Simulation summary

When an O atom (in a molecule with no bond to the surface; bonded to H and S; donating an H bond to O) of intact adsorbed MeSO3H on amorphous SiO2 with 4.1 OH per nm² (coverage 0.69 per nm²) is calculated with HSE06 ΔSCF on r2SCAN+rVV10 geometries (remark: not checked against measurements; one small patch, and a learned potential made the glass; the surface is metastable, as it has a lower form), the core-level O 1s binding-energy shift (relative to O bonded to H and S in gaseous MeSO3H) is -1.15 eV.

We ran r2SCAN ΔSCF on an O atom (neighbours Ga at 1.80 Å (which has 4 O), Zn at 1.94 Å (4 O), Zn at 1.99 Å (5 O); 3.3 Å from the defect) at an O vacancy (charge 0; the missing O was bonded to 2 In, 1 Ga and 1 Zn; nearest metals Ga at 1.5 Å, Zn at 1.8 Å, In at 2.0 Å, In at 2.5 Å and Zn at 3.3 Å) in amorphous phase of InGaZnO4 (3 K/ps quench) (remark: not checked against measurements; a learned potential made the glass) and found that its oxygen 1s core-level binding energy minus its mean value in the film without defects is -0.24 eV.

We ran r2SCAN ΔSCF on r2SCAN+rVV10 geometries on an O atom (in CHO2; bonded to C, and to Hf of the surface; one of 2 alike) of reacted HCOOH (split into CHO2 (on Hf) and H (on O)) on hydroxylated monoclinic HfO2(-111) surface (2.3 terminal OH/nm², 2.3 bridging OH/nm²) (at a coverage of 0.76/nm²) (remark: not checked against measurements; other products may be lower) and found that its O 1s CLS vs. C-bonded O in gas-phase HCOOH is -1.39 eV, its O 1s CLS in the initial-state approximation, relative to O bonded to C in isolated HCOOH molecules is 0.61 eV and its electronic relaxation part of the oxygen 1s XPS shift, referenced to O attached to C in HCOOH vapour is -2.00 eV.

When an O atom (neighbours Zn at 1.85 Å (which has 3 O), Zn at 1.99 Å (4 O), In at 2.25 Å (6 O); 3.67 Å from the defect) at interstitial H (charge -1; as H on metal; nearest metals In at 1.8 Å, In at 2.5 Å, In at 2.9 Å, In at 3.2 Å and Zn at 3.3 Å) in amorphous 2:1:3 indium-gallium-zinc oxide is calculated with r2SCAN ΔSCF (remark: not checked against measurements; a learned potential made the glass; usually not the lowest form at this charge; without the cell's charged background, about 0.2 eV higher per unit of positive charge), the oxygen 1s core-level binding energy minus its mean value in the film without defects is -0.36 eV.

We ran HSE06 ΔSCF on r2SCAN geometries on an O atom (neighbours Zn at 1.91 Å (which has 4 O), Zn at 1.93 Å (4 O), Zn at 2.00 Å (4 O), In at 2.11 Å (6 O)) in amorphous InZnO_x (In/Zn = 1/3) (defect-free quenched configuration #3) (remark: not checked against measurements; a learned potential made the glass) and found that its oxygen 1s core-level binding energy minus its mean value in the film without defects is 0.05 eV.

When an O atom (neighbours In at 2.06 Å (which has 4 O), Ga at 2.14 Å (5 O), In at 2.19 Å (5 O), Zn at 2.28 Å (5 O); 2.59 Å from the defect) at an O vacancy (charge +2; the missing O was bonded to 3 In and 1 Ga; nearest metals In at 2.2 Å, In at 2.4 Å, Ga at 2.6 Å, In at 2.8 Å and In at 3.8 Å) in amorphous 4:1:1 indium-gallium-zinc oxide is calculated with r2SCAN ΔSCF (remark: not checked against measurements; a learned potential made the glass; without the cell's charged background, about 0.2 eV higher per unit of positive charge), the oxygen 1s core-level binding energy minus its mean value in the film without defects is 0.69 eV.

When an O atom (bonded to C and Si, and to Ir of the surface; one of 2 alike) of intact adsorbed Si(OEt)4 on pristine iridium (111) substrate (at a coverage of 0.98/nm²) is calculated with r2SCAN ΔSCF on r2SCAN+rVV10 geometries (remark: not checked against measurements), the core-level O 1s binding-energy shift (relative to O bonded to C and Si in gaseous Si(OEt)4, after adding the adsorbate-free surface's work function) is 0.25 eV, the initial-state part of the O 1s shift (relative to O bonded to C and Si in gaseous Si(OEt)4, after adding the adsorbate-free surface's work function) is 2.66 eV and the final-state (screening) part of the O 1s shift (relative to O bonded to C and Si in gaseous Si(OEt)4, after adding the adsorbate-free surface's work function) is -2.41 eV.